crystal; symmetry; case; method; remark; result
amorphous GeS2; -; one CH4 molecule, at one cell's lowest site, centred 3.13 Å from the nearest atom of the undisturbed glass, closest contact H to S 2.91 Å; PBE0-D3(BJ) on r²SCAN+rVV10 geometries; "not checked against measurements; a learned potential made the glass"; solution energy E_sol (gas-phase reference, negative = bound) -0.24 eV
NbSi₂ (niobium disilicide); P6₂22; Rh impurity, chemical-potential range limited by precipitation of the pure elements or by vacancies forming spontaneously, without other compounds as competing phases; PBEsol on r²SCAN geometries; not checked against measurements; "equilibrium interstitial diffusion activation energy Q in the Nb-rich limit, measured from its lowest-energy site 3.43 eV; equilibrium interstitial diffusion activation energy Q in the Si-rich limit, measured from its lowest-energy site 4.79 eV"
amorphous In-Ga-Zn oxide (In:Ga:Zn = 1:2:1); -; "O atom (bonded to 2 Ga and 1 Zn; 3.97 Å from the defect) at an O vacancy holding one H (charge +1; as H on metal; the missing O was bonded to 2 Ga and 1 Zn; nearest metals Ga at 1.7 Å, Zn at 2.2 Å, Ga at 2.9 Å, Ga at 3.0 Å and Zn at 3.3 Å)"; HSE06 on r²SCAN geometries; "such values missed their lab check; a learned potential made the glass; includes a lasting rearrangement of the glass"; ¹⁷O NMR quadrupolar coupling parameter C_Q -4.95 MHz
hydroxylated monoclinic HfO₂(1̄11) slab carrying 2.3 bridging and 2.3 terminal OH groups per square nanometer; -; "band of the Hf-O stretch of OH bonded to Hf (mixed with the torsion of OH bonded to Hf; one mode per cell) at the reacting site before the step OH* + MeSO3H → O3SMe* + H2O, in-plane cell area of 1.3 nm²"; r²SCAN+rVV10; -; "mean length of the bonds involved in the stretch 2.037 Å; Cartesian interatomic force constant along the bond 12.6 eV/Å²; portion of the band attributable to the stated motion 75 %"
amorphous 2:1:3 indium-gallium-zinc oxide; -; "O atom (bonded to 1 In and 4 Zn; 2.88 Å from the defect) at interstitial H (charge +1; as a hydroxyl; nearest metals In at 2.5 Å, In at 2.6 Å, Ga at 2.6 Å, Zn at 2.7 Å and In at 2.7 Å)"; r2SCAN meta-GGA; "not checked against measurements; a learned potential made the glass; without the cell's charged background, about 0.2 eV higher per unit of positive charge; with the core hole its sign may differ"; "O 1s binding energy shift in the initial-state approximation, relative to the O mean in the pristine film 0.91 eV; O 1s binding energy shift in the initial-state approximation, relative to the same atom without the defect 0.14 eV"
Ti₂AlN; P6₃/mmc; point defect Ir_Al; r2SCAN meta-GGA; -; "net Bader charge of iridium -3.01 e; magnetic moment on the Ir atom 0 Bohr magnetons; V_rel -1.8 Å^3; shortest Ir-Ti interatomic distance 2.82 Å; shortest Ir-Al interatomic distance 2.87 Å"
wurtzite gallium nitride; -; Mn_Ga-B_Ga pair, charge 0, spin 2, about C1 symmetry, nucleus: B with 4 N at 1.62 to 1.68 Å, part of the defect, 3.14 Å from the atom with the most spin; r²SCAN on HSE06 geometries; -; "boron-11 quadrupole coupling constant (QCC) -0.24 MHz; Voronoi atomic spin population ρ 0.015 electrons"
amorphous 2:3:1 indium-gallium-zinc oxide; -; "O atom (of a hydroxyl; neighbours In at 2.19 Å (which has 6 O), In at 2.20 Å (6 O), In at 2.32 Å (5 O); H at 1.005 Å; 1.01 Å from the defect) at interstitial H (charge +1; as a hydroxyl; nearest metals Ga at 2.6 Å, Zn at 2.6 Å, In at 2.7 Å, In at 2.7 Å and In at 2.7 Å)"; r2SCAN meta-GGA; "such values missed their lab check; a learned potential made the glass; the structure isn't a minimum in HSE06; includes a lasting rearrangement of the glass"; "¹⁷O NMR quadrupolar coupling parameter C_Q -4.50 MHz; electric-field-gradient (EFG) asymmetry η 0.73"
O vacancy near the interface of amorphous HfO₂ on monolayer MoS₂; -; a-HfO₂ side, 3.0 Å from interface 2, site with 4 Hf nearest neighbors; HSE06+D3(BJ); "one site in one model; one charge is only metastable; a nearby site is lower; a lower state of another sort isn't counted; a lower structure may be missing; this method missed its lab check"; "Et − EV (+2/+1, ML MoS₂) 2.68 eV; EC − ε(+2/+1) for monolayer MoS₂ -0.56 eV; thermodynamic transition level ε(+2/+1) relative to the valence band maximum of amorphous HfO₂ 3.57 eV; Ec − E(+2/+1), amorphous HfO₂ 1.98 eV"
beta-silicon nitride; -; point defect Feᵢ, minimum-energy configuration at every charge state; r2SCAN meta-GGA; "the supercell may bias an open shell's anisotropy; not checked against measurements"; "dΔE_f/dε for (001) in-plane biaxial strain (positive in tension), q = +2, εF = 0 at the VBM -78 meV/%; dE_f/dε for uniaxial stress ∥ [100] (ε > 0 in tension, q = +2, EF = E_VBM, min. over orientations) -30 meV/%; upper limit over orientations of the formation energy vs. tensile strain slope, uniaxial stress along [100], charge +2, Fermi energy at the valence band edge -12 meV/%"
clean amorphous InGaZnO₄ surface; -; etch step COF2(g) → COF (on 1 Ga and 1 O) + F (on 2 Zn), with the surface's O-Ga and In-O formed (COF2 breaking its C-F bond), simulation cell of 1.16 nm²; HSE06-D3(BJ)//r²SCAN+rVV10; "one patch of a glass that a learned potential made; the saddle covers only a later part of the step"; calculated gap between the highest occupied and lowest unoccupied levels of the thin slab at the TS, including surface states 3.04 eV
RhAl (rhodium aluminide); Pm3̄m; Ar bound to the Al vacancy, Ar with 8 Rh and 6 Al neighbors; RPBE on rescaled r²SCAN geometries; "not checked against measurements; the small cell strains the interstitial, raising its energy"; "Eb of interstitial Ar to the vacancy (no ZPE, Eb > 0 for attraction) 6.58 eV; energy released when the vacancy captures an interstitial Ar atom (positive if exothermic, with r²SCAN zero-point correction) 6.59 eV"
bilayer of GaSe-type GaInSe2 (Se-Ga-In-Se from the bottom) sliding from AbbA BaaB to AbbA CbbC stacking; -; anion positions in capital letters, lowest atomic plane first; r²SCAN+rVV10; not checked against measurements; "magnitude of the electrostatic potential step across a lone GaSe-type GaInSe2 layer on this lattice 0.255 V; change in the potential step ΔV = V(vacuum above) − V(vacuum below) -9.7 mV; switchable 2D polarisation (half the magnitude of the change in vertical dipole per unit area) 0.043 pC/m; interlayer binding energy (in AbbA BaaB stacking) 14.78 meV/Å²"
Si(100)-(2×1):Cl with one Cl per dimer Si atom; -; one impact of a neutral 5 eV F atom, θi = 0°, b = 1.91 Å from Si at −1.2 Å and 0.14 Å from Si at −2.5 Å relative to the top, T_slab = 0 K; r2SCAN meta-GGA; "not checked against measurements; one trajectory, not a mean"; net energy change after the F impact: relaxed slab with the F plus whatever left it at rest, minus pristine slab plus free F -2.32 eV
Re4 on θ-TaN(0001) terminated by a full NH layer in place of the next N; -; lowest-energy isomer identified, without surface reaction; DFT (PBEsol); "the same calculation in r2SCAN+rVV10 missed its lab check; rests on an intact structure that is metastable against reacting with the surface; an idealized termination"; "energy gain per atom on clustering of isolated adatoms (positive if clustering is favorable) 1.24 eV; detachment energy of one atom to an isolated adatom 0.77 eV; E_f/atom, referenced to the bulk metal 3.48 eV; average binding energy per atom of the supported cluster, free-atom reference (positive = bound) 5.31 eV; E_2 + E_2 − EN (adsorbed clusters, N the total number of atoms) 2.56 eV"
ScF₃(100) (5-fold-coordinated site); -; ligand transfer F* + Si(CH3)3(NMe2) → NMe2* + SiF(CH3)3, which hands NMe2 to a top Sc atom (originally bonded to 5 F), surface area of 1.62 nm² per cell; rev-vdW-DF2//r²SCAN+rVV10; "r2SCAN+rVV10 missed its lab check on barriers; the product has a lower form"; overall energy barrier, desorption included (largest energy rise from any state to any later state) 2.17 eV